{"compound": "MnP-type platinum silicide", "method": "HSE06", "N(E) within ~0.2 eV of E_F [states/eV per atom]": 0.179}
{"compound": "AgCu2GaSc4", "space_group": "R-3m, rhombohedral", "system": "(10-10) slab, 4.0 Å film", "method": "r2SCAN", "N(E) within ~0.2 eV of E_F [states/eV per atom]": 1.074}
{"compound": "Ga3Mg3Pd2Pt", "space_group": "P-62m, hexagonal", "system": "(10-10) slab, 18.0 Å film", "method": "PBEsol", "N(E) within ~0.2 eV of E_F [states/eV per atom]": 0.373}
{"compound": "NbRu5Al4", "space_group": "P4/mmm", "system": "(110) surface, 8.6 Å film", "method": "SG4", "N(E) within ~0.2 eV of E_F [states/eV per atom]": 0.826}
{"compound": "BiCY3", "space_group": "P4/mbm, tetragonal", "system": "(100) slab, 10.3 Å film", "method": "r2SCAN", "N(E) within ~0.2 eV of E_F [states/eV per atom]": 0.756}
{"compound": "NpPd2Si2", "space_group": "I4/mmm, tetragonal", "method": "MS-B86bl", "remark": "not the ground state", "N(E) within ~0.2 eV of E_F [states/eV per atom]": 1.077, "electron spin polarization in an energy window around E_F [%]": 35.65, "largest on-site spin moment [μ_B]": 3.484}
{"compound": "Ge2SiTi3Zr3", "space_group": "P-62m, hexagonal", "method": "PBEsol", "N(E) within ~0.2 eV of E_F [states/eV per atom]": 0.618, "isotropic shear modulus μ (Hill approximation) [GPa]": 85.12, "modulus of elasticity (Hill average) [GPa]": 212.9, "elastic modulus C11 [GPa]": 257.9, "elastic modulus C12 [GPa]": 74.91, "elastic modulus C13 [GPa]": 106.0}
{"compound": "Mo2S10Ta2W", "space_group": "Cm, monoclinic", "system": "two-dimensional crystal, 1 layer", "method": "HISS", "N(E) within ~0.2 eV of E_F [states/eV per atom]": 0.219}
{"compound": "RuNi5", "space_group": "Pmmn", "system": "(010) surface, 3.7 Å film", "method": "HSE06", "N(E) within ~0.2 eV of E_F [states/eV per atom]": 0.178, "electron spin polarization in an energy window around E_F [%]": -13.51, "largest on-site spin moment [μ_B]": 1.717}
{"compound": "AlS2Sn", "space_group": "I4/mcm, tetragonal", "system": "(100) slab, 7.8 Å film", "method": "HSE06", "N(E) within ~0.2 eV of E_F [states/eV per atom]": 0.288}
{"compound": "aluminum (Al)", "space_group": "R-3m, rhombohedral", "method": "PBEsol", "N(E) within ~0.2 eV of E_F [states/eV per atom]": 0.414, "mean Fermi velocity ⟨v_F⟩ [10⁵ m/s]": 12.46}
{"compound": "O4RuY", "space_group": "P21/c, monoclinic", "system": "(001) slab, 7.2 Å film", "method": "optB88-vdW", "N(E) within ~0.2 eV of E_F [states/eV per atom]": 0.418}
{"compound": "MgZn2-type KNa2", "system": "(10-10) slab, 12.7 Å film", "method": "HSE06", "remark": "doubtful", "N(E) within ~0.2 eV of E_F [states/eV per atom]": 0.471}
{"compound": "K2IrCl2Br4", "space_group": "C2/m", "system": "(001) surface, 5.8 Å film", "method": "vdW-DF-cx", "N(E) within ~0.2 eV of E_F [states/eV per atom]": 0.894, "electron spin polarization in an energy window around E_F [%]": -40.62, "largest on-site spin moment [μ_B]": 0.417}
{"compound": "AgAl3Cu3", "space_group": "R3m, rhombohedral", "system": "(11-20) slab, 4.1 Å film", "method": "PBEsol", "remark": "doubtful: the cells may differ in a second way, such as a distortion that only some of them made, so their differences needn't come from the stated change", "N(E) within ~0.2 eV of E_F [states/eV per atom]": 0.329}
{"compound": "L12 InPt3", "system": "(311) slab, 6.0 Å film", "method": "r²SCAN+SOC", "N(E) within ~0.2 eV of E_F [states/eV per atom]": 0.795}
{"compound": "IrPtRh2", "space_group": "P4/mmm, tetragonal", "system": "(110) slab, 7.6 Å film", "method": "LDA", "N(E) within ~0.2 eV of E_F [states/eV per atom]": 1.501}
{"compound": "LuSn2Zn", "space_group": "P4/nmm, tetragonal", "system": "(100) slab, 6.4 Å film", "method": "vdW-DF2", "N(E) within ~0.2 eV of E_F [states/eV per atom]": 0.644}
{"compound": "ordered Ba0.5Sr0.5", "system": "(10-10)-oriented film, about 11 Å thick, with Ca for the outermost Ba", "method": "PBEsol+SOC", "N(E) within ~0.2 eV of E_F [states/eV per atom]": 1.527}
{"compound": "FePdPtV", "space_group": "I-4m2, tetragonal", "method": "r²SCAN+rVV10", "remark": "doubtful", "N(E) within ~0.2 eV of E_F [states/eV per atom]": 0.678, "mean Fermi velocity ⟨v_F⟩ [10⁵ m/s]": 2.878, "electron spin polarization in an energy window around E_F [%]": -61.82, "largest on-site spin moment [μ_B]": 3.119}
{"compound": "MnV3", "space_group": "Fm-3m, cubic", "system": "(110) slab, 8.2 Å film", "method": "r2SCAN", "N(E) within ~0.2 eV of E_F [states/eV per atom]": 1.070}
{"compound": "CoSn4", "space_group": "I41/acd, tetragonal", "system": "(001) slab, 5.8 Å film", "method": "LDA", "remark": "doubtful", "N(E) within ~0.2 eV of E_F [states/eV per atom]": 0.778}
{"compound": "SrAg2Al2", "space_group": "I4/mmm", "system": "(100) surface, 6.5 Å film", "method": "PBEsol", "N(E) within ~0.2 eV of E_F [states/eV per atom]": 0.474}
{"compound": "Cu2PdSn4", "space_group": "R-3m, rhombohedral", "method": "r2SCAN", "N(E) within ~0.2 eV of E_F [states/eV per atom]": 0.350}
{"compound": "Ni3Sc2Y", "space_group": "P4/mmm, tetragonal", "system": "(110) slab, 9.0 Å film", "method": "HSE12s", "N(E) within ~0.2 eV of E_F [states/eV per atom]": 0.478}
{"compound": "ordered Sr0.5Ca2.5Mg2", "space_group": "P4/mmm, tetragonal", "system": "(110) slab, 8.4 Å film", "method": "PBEsol", "N(E) within ~0.2 eV of E_F [states/eV per atom]": 1.054}
{"compound": "Ir3Si2", "space_group": "P-3m1", "system": "(11-20) surface, 4.0 Å film", "method": "HSE06", "N(E) within ~0.2 eV of E_F [states/eV per atom]": 0.407}
{"compound": "CaGa3Ir", "space_group": "I4mm, tetragonal", "system": "(100) slab, 6.3 Å film", "method": "optB88-vdW", "N(E) within ~0.2 eV of E_F [states/eV per atom]": 0.514}
{"compound": "Ba4LaO5", "space_group": "I4", "system": "(100) surface, 4.3 Å film", "method": "HSE06", "N(E) within ~0.2 eV of E_F [states/eV per atom]": 0.243}
{"compound": "Ni2CuAl", "space_group": "I-4m2", "system": "(100) surface, 7.1 Å film", "method": "LDA", "N(E) within ~0.2 eV of E_F [states/eV per atom]": 0.739}
{"compound": "polonium (Po)", "space_group": "R-3m, rhombohedral", "system": "(10-10) slab, 8.2 Å film", "method": "N12-SX", "N(E) within ~0.2 eV of E_F [states/eV per atom]": 0.228}
{"compound": "AlMoRu2", "space_group": "P4/mmm, tetragonal", "method": "r2SCAN", "N(E) within ~0.2 eV of E_F [states/eV per atom]": 0.550, "mean Fermi velocity ⟨v_F⟩ [10⁵ m/s]": 5.142}